CaGeP$_{2}$ [I$\bar{4}$2d, No. 122] by HSE06 (remark: without LO-TO splitting) => ω$_{max}$(Γ) 411 cm^-1
Al$_{2}$Nb [P6/mmm, No. 191] by LDA (remark: without LO-TO splitting) => ω$_{max}$(Γ) 395 cm^-1
Ga$_{2}$NbO$_{8}$Ta [P2, No. 3] by r2SCAN (remark: without LO-TO splitting) => ω$_{max}$(Γ) 835 cm^-1
CoPdTi$_{4}$ [Cmmm, No. 65] by PBEsol (remark: without LO-TO splitting) => ω$_{max}$(Γ) 323 cm^-1
CuVZr [Imma, No. 74] by PBEsol (remark: without LO-TO splitting) => ω$_{max}$(Γ) 287 cm^-1
Co$_{2}$InMg [Fm$\bar{3}$m, No. 225] by LDA (remark: without LO-TO splitting) => ω$_{max}$(Γ) 314 cm^-1
AlGa$_{2}$InS$_{4}$Se$_{2}$ [P1, No. 1], +1.6% uniaxial strain along [010] by MACE-MPA-0 (machine-learned potential) (remark: without LO-TO splitting) => ω$_{max}$(Γ) 400 cm^-1
BaGe$_{6}$Ir$_{2}$La [Amm2, No. 38], on the lattice of BaSrIr2Ge6 by PBEsol (remark: without LO-TO splitting) => ω$_{max}$(Γ) 256 cm^-1
AlBaGaSe$_{4}$ [P4/nbm, No. 125] by MACE-MPA-0 (machine-learned potential) (remark: without LO-TO splitting) => ω$_{max}$(Γ) 369 cm^-1
AsB$_{5}$P$_{3}$Sb [R3m, No. 160] by PBEsol (remark: without LO-TO splitting) => ω$_{max}$(Γ) 804 cm^-1
Pb$_{3}$SrTe$_{4}$ [Cmmm, No. 65] by r2SCAN (remark: without LO-TO splitting) => ω$_{max}$(Γ) 124 cm^-1
AlAs$_{2}$B$_{4}$P$_{3}$ [R3m, No. 160], at 6 GPa by PBEsol (remark: without LO-TO splitting) => ω$_{max}$(Γ) 790 cm^-1
Ba$_{3}$O$_{6}$Rh [C2/m, No. 12] by PBEsol (remark: not the ground state; without LO-TO splitting) => ω$_{max}$(Γ) 662 cm^-1
Au$_{2}$MgSSe$_{3}$Sn [Cm, No. 8] by PET-OMat-S (machine-learned potential) (remark: without LO-TO splitting) => ω$_{max}$(Γ) 313 cm^-1
Ag$_{2}$Ba$_{2}$F$_{2}$SeTe [P4mm, No. 99] by r2SCAN (remark: without LO-TO splitting) => ω$_{max}$(Γ) 255 cm^-1
HfPd$_{6}$Zn [P4/mmm, No. 123], -0.75% biaxial strain in the (001) plane by r2SCAN (remark: without LO-TO splitting) => ω$_{max}$(Γ) 208 cm^-1